[HSE06] YPdBC (P4/nmm, #129), (100) facet, 5.6 Å film: near-Fermi-level density of states (DOS, window half-width ≈ 0.2 eV) = 0.287 states/eV per atom
[PBEsol] CaZn (Pm-3m, #221), (110) facet, 10.2 Å film: near-Fermi-level density of states (DOS, window half-width ≈ 0.2 eV) = 0.844 states/eV per atom
[r2SCAN] Au7Ag6 (R-3m, #166), (10-11) facet, 4.6 Å film (remark: doubtful: the k-mesh, or the interpolation on it, may be too coarse): near-Fermi-level density of states (DOS, window half-width ≈ 0.2 eV) = 0.234 states/eV per atom
[BEEF-vdW] Cd2OSe (Cmc2_1, #36): near-Fermi-level density of states (DOS, window half-width ≈ 0.2 eV) = 0.067 states/eV per atom
[PBEsol] RuCo2Ni2Al5 (Cm), (11-20) surface, 8.1 Å film: near-Fermi-level density of states (DOS, window half-width ≈ 0.2 eV) = 0.552 states/eV per atom, largest atomic spin magnetic moment = 0.000 μ_B
[r2SCAN+SOC] PtAu3In2 (C2/m), (100) surface, 12.7 Å film: near-Fermi-level density of states (DOS, window half-width ≈ 0.2 eV) = 0.276 states/eV per atom
[WC] VW (Cmmm, #65): near-Fermi-level density of states (DOS, window half-width ≈ 0.2 eV) = 0.893 states/eV per atom, mean carrier speed at the Fermi energy = 5.037 10⁵ m/s
[HSEsol] SrIrSi (P4/nmm, #129), (100) facet, 8.2 Å film: near-Fermi-level density of states (DOS, window half-width ≈ 0.2 eV) = 0.428 states/eV per atom
[PBEsol] Cr2AlC (chromium aluminium carbide) (R-3m, #166), (11-20) facet, 4.2 Å film: near-Fermi-level density of states (DOS, window half-width ≈ 0.2 eV) = 0.950 states/eV per atom, spin polarization near EF = 41.10 %, largest atomic spin magnetic moment = 1.659 μ_B
[LDA] ordered Hf0.5Ti0.5Ni (P2_1/m, #11), (010) facet, 5.9 Å film: near-Fermi-level density of states (DOS, window half-width ≈ 0.2 eV) = 1.186 states/eV per atom
[HSE06] Au2Ag6Sb, (010) surface slab, about 13 Å thick (on the ordered crystal's own axes), with Hg for the outermost Ag: near-Fermi-level density of states (DOS, window half-width ≈ 0.2 eV) = 0.292 states/eV per atom
[LDA] MnS5F (P1, #1), atomically thin sheet, 2 layers: near-Fermi-level density of states (DOS, window half-width ≈ 0.2 eV) = 0.311 states/eV per atom, spin polarization near EF = 21.97 %, largest atomic spin magnetic moment = 4.008 μ_B
[SG4] Sc2ZnAl2 (P4/mbm), (100) surface, 6.5 Å film: near-Fermi-level density of states (DOS, window half-width ≈ 0.2 eV) = 0.962 states/eV per atom
[MS1] LaRhP (P63/mmc), (11-20) surface, 6.1 Å film: near-Fermi-level density of states (DOS, window half-width ≈ 0.2 eV) = 0.951 states/eV per atom
[PBEsol] TiPd4 (I4/m, #87), (110) facet, 4.4 Å film: near-Fermi-level density of states (DOS, window half-width ≈ 0.2 eV) = 1.049 states/eV per atom
[r2SCAN] Hf2Ir (I4/mmm), (100) surface, 4.9 Å film: near-Fermi-level density of states (DOS, window half-width ≈ 0.2 eV) = 1.149 states/eV per atom
[r2SCAN] MnRh3Ga2 (P-3m1, #164), (11-20) facet, 8.5 Å film: near-Fermi-level density of states (DOS, window half-width ≈ 0.2 eV) = 0.491 states/eV per atom, spin polarization near EF = 12.96 %, largest atomic spin magnetic moment = 4.117 μ_B
[PBEsol] AgAl (P2_1/m, #11), (001) facet, 6.6 Å film (remark: doubtful): near-Fermi-level density of states (DOS, window half-width ≈ 0.2 eV) = 0.260 states/eV per atom
[LDA (VWN)] Pd2Al, (001) surface slab, about 15 Å thick, with Ag for the outermost Pd (remark: doubtful): near-Fermi-level density of states (DOS, window half-width ≈ 0.2 eV) = 0.366 states/eV per atom
[PBEsol] MgZr2In (I4/mmm), (100) surface, 6.5 Å film: near-Fermi-level density of states (DOS, window half-width ≈ 0.2 eV) = 1.265 states/eV per atom
[optB86b-vdW] ScRu2P2 (I4/mmm, #139), (100) facet, 6.0 Å film: near-Fermi-level density of states (DOS, window half-width ≈ 0.2 eV) = 0.656 states/eV per atom
[BEEF-vdW] Cu2In2Sb (C2/m), (100) surface, 12.8 Å film: near-Fermi-level density of states (DOS, window half-width ≈ 0.2 eV) = 0.460 states/eV per atom
[PBEsol] α-elemental iron, (110) facet, 5.9 Å film: near-Fermi-level density of states (DOS, window half-width ≈ 0.2 eV) = 1.192 states/eV per atom, spin polarization near EF = -14.14 %, largest atomic spin magnetic moment = 2.535 μ_B, atomic orbital magnetic moment (most magnetic element) = 0.049 μ_B
[HSE06] CdSn4Te5 (I4/mmm, #139), (001) facet, 15.5 Å film: near-Fermi-level density of states (DOS, window half-width ≈ 0.2 eV) = 0.116 states/eV per atom
[rMS-RPBEl] Ti2GaSi3 (Amm2, #38), (010) facet, 7.1 Å film: near-Fermi-level density of states (DOS, window half-width ≈ 0.2 eV) = 0.489 states/eV per atom
[optB88-vdW] Ti3TaAl2C2 (P3m1, #156), (11-20) facet, 4.6 Å film: near-Fermi-level density of states (DOS, window half-width ≈ 0.2 eV) = 0.758 states/eV per atom
[LDA] Ca4Ga2Al (R-3m, #166), (10-11) facet, 13.1 Å film: near-Fermi-level density of states (DOS, window half-width ≈ 0.2 eV) = 0.950 states/eV per atom
[HSE12s+SOC] ZrTi2Nb6 (C2/m, #12), (100) facet, 9.6 Å film: near-Fermi-level density of states (DOS, window half-width ≈ 0.2 eV) = 1.056 states/eV per atom
[PBEsol] Zr3Se, (110) surface slab, about 8 Å thick: near-Fermi-level density of states (DOS, window half-width ≈ 0.2 eV) = 1.065 states/eV per atom
[HSE06] Ti4SiBi2, (101) surface slab, about 9 Å thick (on the ordered crystal's own axes), with Hf for the outermost Ti: near-Fermi-level density of states (DOS, window half-width ≈ 0.2 eV) = 0.636 states/eV per atom
[PBEsol+SOC] CeSbTe (P4/nmm): near-Fermi-level density of states (DOS, window half-width ≈ 0.2 eV) = 2.815 states/eV per atom, largest atomic spin magnetic moment = 0.494 μ_B, largest single-atom μ_orb (magnitude) = 0.695 μ_B
[PBEsol] Sr2PdCuAs2 (P-6m2, #187): near-Fermi-level density of states (DOS, window half-width ≈ 0.2 eV) = 0.276 states/eV per atom, Hill shear modulus = 37.40 GPa, polycrystalline Young's modulus (Hill) = 94.92 GPa, elastic constant C11 = 148.2 GPa, elastic constant C12 = 70.37 GPa, elastic constant C13 = 30.81 GPa